Calculated properties

Q: What does HSE06 give for zinc-site bismuth in wurtzite ZnO in P63mc, No. 186 (most favourable atomic arrangement for each defect charge) (remark: a charge isn't stable at this strain; not checked against measurements)?
A: The defect level E(+3/+2) − E_v, (001) biaxial strain of -2% is -0.116 eV.

Q: What does HSE06 give for a pair made of a missing oxygen atom and a missing oxygen atom in HfSiO4 in I41/amd, No. 141 (most favourable atomic arrangement for each defect charge) (remark: the supercell may bias an open shell's anisotropy; a charge isn't stable at this strain; not checked against measurements)?
A: The defect level E(+2/+1) − E_v, (001) biaxial strain of -2% is 3.289 eV.

Task: estimate the HSE06 result for Ca on Ga's site in wurtzite GaN in P63mc (in its lowest form at each charge) (remark: a charge isn't stable at this strain; not checked against measurements).
Answer: defect level E(+1/0) − E_v, (001) biaxial strain of -2% -0.029 eV, defect level E(+1/0) − E_v, (001) biaxial strain of +2% -0.009 eV and Fermi level above E_V at which the stable charge state changes between +1 and 0, for the lowest-energy defect orientation at -1% strain under uniaxial stress along [100] -0.002 eV

Task: estimate the HSE06 result for silicon-site yttrium in beta-Si3N4 (most favourable atomic arrangement for each defect charge) (remark: the supercell may bias an open shell's anisotropy; a charge isn't stable at this strain; not checked against measurements).
Answer: defect level E(0/-1) − E_v, (001) biaxial strain of -2% 0.539 eV

Task: estimate the HSE06 result for a pair made of hafnium-site tin and a missing oxygen atom in monoclinic HfO2 (most favourable atomic arrangement for each defect charge) (remark: its two charges lie on unlike sites or axes; it may have changed its form; not checked against measurements).
Answer: defect level E(+2/0) − E_v, (001) biaxial strain of -2% 3.041 eV

Task: estimate the HSE06 result for a fluorine interstitial defect in alpha-quartz SiO2 in P3221, No. 154 (most favourable atomic arrangement for each defect charge) (remark: the supercell may bias an open shell's anisotropy; it may have changed its form; not checked against measurements).
Answer: defect level E(0/-1) − E_v, (001) biaxial strain of -2% 2.034 eV

Task: estimate the HSE06 result for lanthanum-site iron in hexagonal La2O3 in P-3m1, No. 164 (most favourable atomic arrangement for each defect charge) (remark: the supercell may bias an open shell's anisotropy; a charge isn't stable at this strain; not checked against measurements).
Answer: defect level E(+1/0) − E_v, (001) biaxial strain of -2% 0.587 eV

Task: estimate the HSE06 result for a pair made of carbon-site boron and a fluorine interstitial defect in 4H-SiC (most favourable atomic arrangement for each defect charge) (remark: it may have changed its form; a charge isn't stable at this strain; not checked against measurements).
Answer: defect level E(+2/+1) − E_v, (001) biaxial strain of -2% -0.069 eV

Q: What does HSE06 give for aluminum-site silver in w-AlN (most favourable atomic arrangement for each defect charge) (remark: it may have changed its form; not checked against measurements)?
A: The defect level E(0/-1) − E_v, (001) biaxial strain of -2% is 2.109 eV.

Q: What does HSE06 give for a pair made of oxygen-site chlorine and a missing oxygen atom in baddeleyite (ZrO2) (most favourable atomic arrangement for each defect charge) (remark: the supercell may bias an open shell's anisotropy; its two charges lie on unlike sites or axes; a charge isn't stable at this strain; not checked against measurements)?
A: The defect level E(+2/+1) − E_v, (001) biaxial strain of -2% is 3.916 eV.

Task: estimate the HSE06 result for Bi on Si's site in diamond cubic Si in Fd-3m (in its lowest form at each charge) (remark: a charge isn't stable at this strain).
Answer: defect level E(+1/0) − E_v, (001) biaxial strain of -2% 0.951 eV, defect level E(+1/0) − E_v, (001) biaxial strain of +2% 0.922 eV, thermodynamic transition level ε(+1/0) relative to the valence band maximum, uniaxial stress along [110] giving -1% strain 1.031 eV and thermodynamic transition level ε(+1/0) relative to the valence band maximum, uniaxial stress along [110] giving +1% strain 1.073 eV

Task: estimate the HSE06 result for a vacancy of Al next to a vacancy of O in rhombohedral LaAlO3 in R-3c (in its lowest form at each charge) (remark: rough, as the host's stress is far from linear; the supercell may bias an open shell's anisotropy; it may have changed its form; not checked against measurements).
Answer: defect level E(-2/-3) − E_v, (001) biaxial strain of -2% 4.759 eV